When neutral C on the N site (next to 3 Nb and 3 Ta) in CNNbTa [P3m1] (32-atom cell, chemical potentials of the pure elements) is calculated with optB88-vdW (remark: doubtful: it includes the strain energy of another functional's geometry), the defect formation energy is 1.2 eV.
When an isolated sheet of SSeW [R3m] (2-layer slab) is calculated with PBE+rVV10L (remark: doubtful), the ionization energy is 4.4 eV.
We ran LDA on the BInP₂(112̄0) surface [R3m] (9.1 Å thick film) and found that its electron affinity is 4.7 eV.
We ran r2SCAN+D3(BJ) on ordered Zr₀.₅Ti₀.₅Si [Pmn2₁] and found that its energy of formation is -0.9 eV/atom.
When the Heusler Co₂FeIn(110) surface (6.2 Å thick film) is calculated with MACE-MPA-0 (machine-learned potential), the surface energy is 1.6 J/m2.
When the CHfN₂Nb₂(001) surface [Immm] (4.7 Å thick film) is calculated with PBEsol, the surface energy is 2.6 J/m2.
We ran LDA on a sheet of HfO2 [P-3m1] (2 layers) and found that its ionization energy is 8.2 eV.
When the AlTi(100) surface [P4/nmm] (9.8 Å thick film) is calculated with r²SCAN, the density of states within about 0.2 eV of the Fermi level is 0.875 states/eV per atom.